Within LDA, a slab cut parallel to the (010) plane of TaWSi4 (about 8 Å thick ({001} on the underlying tetragonal axes), with As for the outermost Si) is found to have an electron work function of 4.94 eV.
A 2D sheet of Sn4Pb3GeSe8 was studied in GGA-PBE, where its formation energy from the elements equals -0.40 eV per atom.
Within PBE+D3, the (10-10) surface of wurtzite InP [P63mc] (14.4 Å film) is found to have a specific surface energy of 0.67 J/m2. In the lab, InP (F-43m) shows a surface energy of 0.86 J/m² (single crystal, (110) face, indentation bend fracture).
Within PBE+D3(BJ), a 2D sheet of MoSSe [P-3m1] (3 layers) (remark: doubtful) is found to have an E_vac − E_CBM of 4.52 eV.
Within PW91, a sheet of CdI2 (under +1% of biaxial strain in its plane) is found to have a computed largest eigenvalue gap in the neighborhood of the Fermi level of 2.536 eV and a computed E_gap (HOMO-LUMO) of 2.536 eV.
The (10-11) surface of PtAs2 [P-3m1] (15.7 Å film) was studied in GGA-PBE, where its DOS within ~0.2 eV of E_F equals 0.476 states/eV per atom.
the zinc-blende magnesium selenide(110) surface (6.3 Å film) was studied in HSE06@PBE, where its ionisation energy equals 6.53 eV.
Chlorine on the sulfur site (next to 2 Hf and 1 Sn) in a sheet of HfSnS4 (4.17% Cl) was studied in GGA-PBEsol, where its electron work function equals 5.87 eV.
Within SevenNet-l3i5 (machine-learned potential), ZrWN2 [P-6m2] is found to have a formation energy from the elements of -0.63 eV per atom.
the NbV2Si6(001) surface [C222] (6.4 Å film) was studied in GGA-PBEsol, where its electron work function equals 4.29 eV.
A 2D sheet of Sn3S2Se4 [C2/m] (1 layer) was studied in r²SCAN+D3(BJ), where its cleavage energy equals 0.29 J/m2.
The (001) surface of rock-salt InN [Fm-3m] (9.3 Å film) was studied in LDA, where its DOS within ~0.2 eV of E_F equals 0.181 states/eV per atom.
Within GGA-PBEsol, the ordered Sn0.5Ge0.25Si0.25(11-20) surface [R3m] (4.3 Å film, hydrogen-capped) is found to have an ionisation energy of 4.94 eV.
Cu6In3Sc2GaO12 [P-31m] was studied in MACE-MPA-0 (machine-learned potential), where its compression modulus equals 127 GPa.
Bromine on the sulfur site in a sheet of MoS2 (molybdenum disulfide) (1 in 24) was studied in GGA-PBEsol, where its a equals 3.147 Å, its vertical distance between the top and bottom atoms equals 3.457 Å, its mean distance between the dopant and its 3 nearest neighbours equals 2.640 Å and its change in the in-plane area per atom equals 0.469 %.
Within GGA-PBEsol, the ε-Au3In(100) surface (7.1 Å film) is found to have a mean NN distance of 2.908 Å, a film thickness measured between the outermost atomic centers of 5.002 Å and a minimum nearest-neighbour distance of 2.872 Å.